Calculated properties

Q: What does r2SCAN give for Ti5NbC4 [C2/m]?
A: The main component Vzz of the EFG tensor at Nb is -3.38 ×10²¹ V/m², the ηQ(Nb) is 0.03, the absolute value of eQV_zz/h at the niobium nucleus is 26.2 MHz and the highest Nb NQR frequency is 4.36 MHz.

Task: estimate the r2SCAN result for Ba2PoO4 [I4/mmm].
Answer: main component Vzz of the EFG tensor at Ba -10.9 ×10²¹ V/m², ηQ(Ba) 0.00, absolute value of eQV_zz/h at the barium nucleus 62.0 MHz, highest Ba NQR frequency 31.0 MHz, main component Vzz of the EFG tensor at Po -14.4 ×10²¹ V/m² and ηQ(Po) 0.00

Task: estimate the r2SCAN result for V2Ru2Ge [R-3m].
Answer: main component Vzz of the EFG tensor at V 2.08 ×10²¹ V/m², ηQ(V) 0.00, absolute value of eQV_zz/h at the vanadium nucleus 2.61 MHz, highest V NQR frequency 0.560 MHz, main component Vzz of the EFG tensor at Ru -3.07 ×10²¹ V/m² and ηQ(Ru) 0.00

Q: What does r2SCAN give for ZrPd6Ag [P4/mmm]?
A: The main component Vzz of the EFG tensor at Zr is -3.19 ×10²¹ V/m², the ηQ(Zr) is 0.00, the absolute value of eQV_zz/h at the zirconium nucleus is 13.6 MHz, the highest Zr NQR frequency is 4.07 MHz, the main component Vzz of the EFG tensor at Ag is 1.31 ×10²¹ V/m² and the ηQ(Ag) is 0.00.

Task: estimate the r2SCAN result for SrAg2In2 [C2/m].
Answer: main component Vzz of the EFG tensor at In 4.61 ×10²¹ V/m², ηQ(In) 0.19, absolute value of eQV_zz/h at the indium nucleus 86.1 MHz and highest In NQR frequency 14.3 MHz

Q: What does r2SCAN+rVV10 give for C11H11NOS2 [P-1]?
A: The main component Vzz of the EFG tensor at O is 17.3 ×10²¹ V/m², the ηQ(O) is 0.71, the absolute value of eQV_zz/h at the oxygen nucleus is 10.7 MHz, the highest O NQR frequency is 2.98 MHz, the main component Vzz of the EFG tensor at N is -4.63 ×10²¹ V/m² and the ηQ(N) is 0.54.

Task: estimate the r2SCAN result for Sc6Ir5Ge [Immm].
Answer: main component Vzz of the EFG tensor at Ge 0.74 ×10²¹ V/m², ηQ(Ge) 0.73, absolute value of eQV_zz/h at the germanium nucleus 3.49 MHz and highest Ge NQR frequency 0.555 MHz

Task: estimate the r2SCAN+rVV10 result for NbW3S8 [Pmm2].
Answer: main component Vzz of the EFG tensor at Nb -6.01 ×10²¹ V/m², ηQ(Nb) 0.03, absolute value of eQV_zz/h at the niobium nucleus 46.5 MHz and highest Nb NQR frequency 7.75 MHz

Q: What does r2SCAN+rVV10 give for InZrS2 [P3m1]?
A: The main component Vzz of the EFG tensor at In is 7.95 ×10²¹ V/m², the ηQ(In) is 0.00, the absolute value of eQV_zz/h at the indium nucleus is 148 MHz, the highest In NQR frequency is 24.7 MHz, the main component Vzz of the EFG tensor at Zr is -2.62 ×10²¹ V/m² and the ηQ(Zr) is 0.00.

Task: estimate the r2SCAN result for Mn6Fe2Co [P2_1/m].
Answer: main component Vzz of the EFG tensor at Co -0.82 ×10²¹ V/m², ηQ(Co) 0.25, absolute value of eQV_zz/h at the cobalt nucleus 8.28 MHz and highest Co NQR frequency 1.76 MHz

Task: estimate the r2SCAN result for Sr3In3Sn [C2/m].
Answer: main component Vzz of the EFG tensor at Sn -4.41 ×10²¹ V/m² and ηQ(Sn) 0.23

Q: What does r2SCAN give for Sc5Ir6Al [Immm]?
A: The main component Vzz of the EFG tensor at Al is -0.17 ×10²¹ V/m², the ηQ(Al) is 0.37, the absolute value of eQV_zz/h at the aluminum nucleus is 0.611 MHz and the highest Al NQR frequency is 0.179 MHz.